First-principles data

harmonic transition-state theory on RPBE//rev-vdW-DF2 run on H transfer from adsorbed HCOOH to the surface, leaving adsorbed HCOO, on Rh(111) already bearing 1.9 MeCp ligands per square nanometer, 1.57 nm² of surface per periodic cell (remark: the reactant is unbound in this method, so this means little) finished: lg(k_fwd/s⁻¹) at 200 °C = 11.8, lg(k_fwd/s⁻¹) at 300 °C = 12.0, lg(k_fwd/s⁻¹) at 400 °C = 12.2
harmonic transition-state theory on r2SCAN+rVV10//rev-vdW-DF2 run on splitting of surface-bound CoH(PF3)4 into adsorbed Co(PF3)4 and one hydrogen adatom on the silicon-terminated (111) face of CoSi2 precovered with 4.7 iodine atoms per square nanometer, 1.49 nm² of surface per periodic cell (remark: the same calculation in rev-vdW-DF2 missed its lab check on clean surfaces' barriers; may be too fast, as any rise to the separated fragments isn't counted) finished: lg(k_fwd/s⁻¹) at 200 °C = 4.4, lg(k_fwd/s⁻¹) at 300 °C = 5.8, lg(k_fwd/s⁻¹) at 400 °C = 6.8, log₁₀ of the reaction probability per gas-surface collision at 300 °C, without blocking by the layer = -7.3
harmonic transition-state theory on optB88-vdW//rev-vdW-DF2 run on reaction Cu(dmap)2* → Cu(dmap)* + dmap* on Al-terminated θ-CuAl2(001) precovered with 2.7 CH3CH(CH2)CH3 per nm², 1.83 nm² cell, dmap: 1-dimethylamino-2-propoxide (remark: the same calculation in rev-vdW-DF2 missed its lab check on clean surfaces' barriers; the surface itself rearranges; the layer rearranges into a higher form than its reference, and a lower one may exist; the search may have missed a lower arrangement of the layer; may be too fast, as any rise to the separated fragments isn't counted) finished: lg(k_fwd/s⁻¹) at 200 °C = 12.0, lg(k_fwd/s⁻¹) at 300 °C = 12.0, lg(k_fwd/s⁻¹) at 400 °C = 12.1
harmonic transition-state theory on r2SCAN+rVV10//rev-vdW-DF2 run on reaction Ru(tmm)(CO)3* → Ru(CH2C(CH)CH2)(CO)3* + H* on Ru(10-15) precovered with 11.8 H per nm², 1.69 nm² cell, tmm: trimethylenemethane (remark: the same calculation in rev-vdW-DF2 missed its lab check on clean surfaces' barriers; a ligand is bound by another atom than usual; may be too fast, as any rise to the separated fragments isn't counted) finished: lg(k_fwd/s⁻¹) at 200 °C = 2.1, lg(k_fwd/s⁻¹) at 300 °C = 4.0, lg(k_fwd/s⁻¹) at 400 °C = 5.3
harmonic transition-state theory on RPBE//rev-vdW-DF2 run on splitting of surface-bound TaF5 into adsorbed TaF4 and one fluorine adatom on the silicon-terminated (10-12) face of TaSi2 precovered with 7.9 chlorine atoms per square nanometer, 1.53 nm² of surface per periodic cell (remark: the surface itself rearranges; the layer rearranges into a lower form than its reference; counts from the reactant's rearranged layer; the top may be too high, as its layer is in a higher form than the reactant's; may include a further rebuilding of the surface; may be too fast, as any rise to the separated fragments isn't counted; the reactant is unbound in this method, so this means little) finished: lg(k_fwd/s⁻¹) at 200 °C = -16.0, lg(k_fwd/s⁻¹) at 300 °C = -11.2, lg(k_fwd/s⁻¹) at 400 °C = -7.8
harmonic transition-state theory on rev-vdW-DF2 run on the reaction CH3NC* → CH2NC* + H* on Ni-terminated δ-Ni2Si(100) (axes b < a < c) precovered with 15.3 Si per nm², 1.05 nm² cell (remark: this method missed its lab check on clean surfaces' barriers; the barrier may be too high, as the path starts above the reactants' lowest state; the surface itself rearranges) finished: lg(k_fwd/s⁻¹) at 200 °C = 2.4, lg(k_fwd/s⁻¹) at 300 °C = 4.3, lg(k_fwd/s⁻¹) at 400 °C = 5.6, log10(k_rev/s⁻¹) at 300 °C, per site at unit coverages = 4.5
harmonic transition-state theory on r2SCAN+rVV10//rev-vdW-DF2 run on CN(a) → C(a) + N(a) step on a Ni2Al3(10-11) slab with Al termination (remark: the same calculation in rev-vdW-DF2 missed its lab check on barriers) finished: lg(k_fwd/s⁻¹) at 200 °C = -5.2, lg(k_fwd/s⁻¹) at 300 °C = -2.0, lg(k_fwd/s⁻¹) at 400 °C = 0.2, log10(k_rev/s⁻¹) at 300 °C, per site at unit coverages = -22.0
harmonic transition-state theory on r2SCAN+rVV10//rev-vdW-DF2 run on the reaction NH3* → NH2* + H* on Mo(321) precovered with 6.3 I per nm², 1.11 nm² cell (remark: the same calculation in rev-vdW-DF2 missed its lab check on clean surfaces' barriers; the barrier may be too high, as the path starts above the reactants' lowest state; the layer rearranges into a higher form than its reference, and a lower one may exist) finished: lg(k_fwd/s⁻¹) at 200 °C = 1.9, lg(k_fwd/s⁻¹) at 300 °C = 3.6, lg(k_fwd/s⁻¹) at 400 °C = 4.9, log10(k_rev/s⁻¹) at 300 °C, per site at unit coverages = -3.3
harmonic transition-state theory on optB88-vdW//rev-vdW-DF2 run on surface reaction H2O_ads → OH_ads + H_ads on Ir(211) with 14.6 × 10¹⁴ cm⁻² of preadsorbed F, 1.09 nm² of surface per periodic cell (remark: the same calculation in rev-vdW-DF2 missed its lab check on clean surfaces' barriers; the layer has a lower arrangement that the search missed; the barrier may be too high, as the path starts above the reactants' lowest state; the layer rearranges into a higher form than its reference, and a lower one may exist) finished: lg(k_fwd/s⁻¹) at 200 °C = -13.4, lg(k_fwd/s⁻¹) at 300 °C = -8.7, lg(k_fwd/s⁻¹) at 400 °C = -5.4, log₁₀ of the reaction probability per gas-surface collision at 300 °C, without blocking by the layer = -10.0
harmonic transition-state theory on optB88-vdW//rev-vdW-DF2 run on Rh(CH2CHCH2)(CO)2* → Rh(CH2CCH2)(CO)2* + H* on Si-terminated RhSi(011) (MnP type, b < a < c) with 7.6 I nm⁻² preadsorbed, 1.58 nm² of surface per periodic cell (remark: the same calculation in rev-vdW-DF2 missed its lab check on clean surfaces' barriers; an adsorbed state may be short-lived; may be too fast, as any rise to the separated fragments isn't counted) finished: lg(k_fwd/s⁻¹) at 200 °C = -17.9, lg(k_fwd/s⁻¹) at 300 °C = -12.5, lg(k_fwd/s⁻¹) at 400 °C = -8.7
harmonic transition-state theory on r2SCAN+rVV10//rev-vdW-DF2 run on reaction Ti(CH3CH(CH3)O)2* → Ti(CH3CH(CH3)O)* + CH3CH(CH3)O* on Si/Ti-terminated Ti5Si3(0001) (remark: the same calculation in rev-vdW-DF2 missed its lab check on barriers; run without spin, with rev-vdW-DF2's change with spin added; the program warned about an electronic state; the saddle has no imaginary mode on a rigid slab) finished: lg(k_fwd/s⁻¹) at 200 °C = 4.8, lg(k_fwd/s⁻¹) at 300 °C = 6.1, lg(k_fwd/s⁻¹) at 400 °C = 7.0, log10(k_rev/s⁻¹) at 300 °C, per site at unit coverages = 1.5
harmonic transition-state theory on optB88-vdW//rev-vdW-DF2 run on reaction Ni(CH2CHCH2)(Cp)* → Ni(Cp)* + CH2CHCH2* on Ni/Si-terminated NiSi(111) precovered with 2.6 N(CH3)2 per nm², 1.16 nm² of surface per periodic cell (remark: the same calculation in rev-vdW-DF2 missed its lab check on clean surfaces' barriers; the layer rearranges into a higher form than its reference, and a lower one may exist; the barrier may be too high, as the path starts above the reactants' lowest state; may be too fast, as any rise to the separated fragments isn't counted) finished: lg(k_fwd/s⁻¹) at 200 °C = 4.5, lg(k_fwd/s⁻¹) at 300 °C = 6.0, lg(k_fwd/s⁻¹) at 400 °C = 7.2
harmonic transition-state theory on r2SCAN+rVV10//rev-vdW-DF2 run on reaction Ni(tmeda)Cl2* → NiCl2* + tmeda* on Al/Ni-terminated NiAl(110) precovered with 21.9 Ni per nm², 1.64 nm² cell, tmeda: tetramethylethylenediamine (remark: the same calculation in rev-vdW-DF2 missed its lab check on clean surfaces' barriers; may include the slab's own magnetism; the program warned about an electronic state; an adsorbed state may be short-lived; the path may rise further; only an estimate, as no saddle converged; may be too fast, as any rise to the separated fragments isn't counted; may be bound too weakly, as this method favours another spin) finished: lg(k_fwd/s⁻¹) at 200 °C = 13.0, lg(k_fwd/s⁻¹) at 300 °C = 13.1, lg(k_fwd/s⁻¹) at 400 °C = 13.1
harmonic transition-state theory on rev-vdW-DF2 run on SiI3* dissociation to SiI2* + I* over the hexagonal MoSi2(10-11) surface with Si termination (remark: this method missed its lab check on barriers; the surface itself rearranges; an adsorbate has partly split; further bonds break past the saddle) finished: lg(k_fwd/s⁻¹) at 200 °C = 12.3, lg(k_fwd/s⁻¹) at 300 °C = 12.4, lg(k_fwd/s⁻¹) at 400 °C = 12.4
harmonic transition-state theory on r2SCAN+rVV10//rev-vdW-DF2 run on surface reaction AlH(CH3)2I* → AlH(CH3)2* + I* over η2-CuAl(001) (Al/Cu termination, b < c < a setting) (remark: the same calculation in rev-vdW-DF2 missed its lab check on barriers) finished: lg(k_fwd/s⁻¹) at 200 °C = 8.3, lg(k_fwd/s⁻¹) at 300 °C = 8.9, lg(k_fwd/s⁻¹) at 400 °C = 9.4, log10(k_rev/s⁻¹) at 300 °C, per site at unit coverages = 6.8
harmonic transition-state theory on rev-vdW-DF2 run on reaction Ti(CH3CH(CH3)O)2* + H* → Ti(CH3CH(CH3)O)* + CH3CH(CH3)OH* on Si/Ti-terminated C54-TiSi2(131) (axes a < b < c) (remark: this method missed its lab check on barriers; no saddle was found on the path) finished: log10(k_f/s⁻¹) at 200 °C, per site at unit coverages = -10.6, log10(k_f/s⁻¹) at 300 °C, per site at unit coverages = -6.3, log10(k_f/s⁻¹) at 400 °C, per site at unit coverages = -3.2, log10(k_rev/s⁻¹) at 300 °C, per site at unit coverages = 9.2
harmonic transition-state theory on RPBE//rev-vdW-DF2 run on surface reaction of adsorbed H2O with adsorbed Cl, giving adsorbed HCl and OH, on the Al-terminated (110) face of D0₂₃-type ZrAl3 finished: log10(k_f/s⁻¹) at 200 °C, per site at unit coverages = 4.7, log10(k_f/s⁻¹) at 300 °C, per site at unit coverages = 6.0, log10(k_f/s⁻¹) at 400 °C, per site at unit coverages = 6.9, log10(k_rev/s⁻¹) at 300 °C, per site at unit coverages = 8.5
harmonic transition-state theory on r2SCAN+rVV10//rev-vdW-DF2 run on the reaction CHCHCHCHC* → CHCHCH* + CHC* on Si-terminated Mo5Si3(110) (remark: the same calculation in rev-vdW-DF2 missed its lab check on barriers) finished: lg(k_fwd/s⁻¹) at 200 °C = -0.2, lg(k_fwd/s⁻¹) at 300 °C = 2.2, lg(k_fwd/s⁻¹) at 400 °C = 4.0, log10(k_rev/s⁻¹) at 300 °C, per site at unit coverages = 2.9
harmonic transition-state theory on optB88-vdW//rev-vdW-DF2 run on COOH* → CO2* + H* on Si-terminated HfSi(210) (b < c < a) (remark: the same calculation in rev-vdW-DF2 missed its lab check on barriers) finished: lg(k_fwd/s⁻¹) at 200 °C = 8.8, lg(k_fwd/s⁻¹) at 300 °C = 9.5, lg(k_fwd/s⁻¹) at 400 °C = 10.1, log10(k_rev/s⁻¹) at 300 °C, per site at unit coverages = 1.9
harmonic transition-state theory on RPBE//rev-vdW-DF2 run on the reaction cyclo[C(CC)CCCHCH]* → CHCHC(CC)CC* on Al/Ru-terminated RuAl(110) finished: lg(k_fwd/s⁻¹) at 200 °C = -1.6, lg(k_fwd/s⁻¹) at 300 °C = 1.1, lg(k_fwd/s⁻¹) at 400 °C = 2.9, common logarithm of the rate constant of the back reaction in s⁻¹ at 300 °C = 6.8
harmonic transition-state theory on r2SCAN+rVV10//rev-vdW-DF2 run on the reaction Ni(CH2CHCH2)2* → Ni(CH2CHCH2)* + CH2CHCH2* on Si-terminated NiSi2(111) precovered with 5.2 I per nm², 1.15 nm² cell (remark: the same calculation in rev-vdW-DF2 missed its lab check on clean surfaces' barriers; may be too fast, as any rise to the separated fragments isn't counted) finished: lg(k_fwd/s⁻¹) at 200 °C = 10.7, lg(k_fwd/s⁻¹) at 300 °C = 11.1, lg(k_fwd/s⁻¹) at 400 °C = 11.5, log₁₀ of the reaction probability per gas-surface collision at 300 °C, without blocking by the layer = 0.0
harmonic transition-state theory on optB88-vdW//rev-vdW-DF2 run on reaction Si2Cl6* → 2 SiCl3* on Si-terminated IrSi(011) (axes b < a < c) precovered with 5.1 F per nm², 1.57 nm² of surface per periodic cell (remark: the same calculation in rev-vdW-DF2 missed its lab check on clean surfaces' barriers; only an estimate, as no saddle converged; may be too fast, as any rise to the separated fragments isn't counted) finished: lg(k_fwd/s⁻¹) at 200 °C = -13.0, lg(k_fwd/s⁻¹) at 300 °C = -8.5, lg(k_fwd/s⁻¹) at 400 °C = -5.4, log₁₀ of the reaction probability per gas-surface collision at 300 °C, without blocking by the layer = -19.6
harmonic transition-state theory on RPBE//rev-vdW-DF2 run on reaction Hf(cyclo[CCHCHCHCH])CpCl* → Hf(cyclo[CCHCHCHCH])Cl* + (Cp)* on Hf/N-terminated HfN(100) finished: lg(k_fwd/s⁻¹) at 200 °C = 1.8, lg(k_fwd/s⁻¹) at 300 °C = 3.7, lg(k_fwd/s⁻¹) at 400 °C = 5.0, log10(k_rev/s⁻¹) at 300 °C, per site at unit coverages = 3.4
harmonic transition-state theory on r2SCAN+rVV10//rev-vdW-DF2 run on HCl* → Cl* + H*, CoAl(110), Al/Co-terminated, 7.7 Cl·nm⁻² pre-adsorbed, 0.91 nm² of surface per periodic cell (remark: the same calculation in rev-vdW-DF2 missed its lab check on clean surfaces' barriers; the saddle is mainly another motion than the bond's breaking; the slab's lower magnetic state isn't used) finished: lg(k_fwd/s⁻¹) at 200 °C = 8.5, lg(k_fwd/s⁻¹) at 300 °C = 9.1, lg(k_fwd/s⁻¹) at 400 °C = 9.5, log10(k_rev/s⁻¹) at 300 °C, per site at unit coverages = -0.9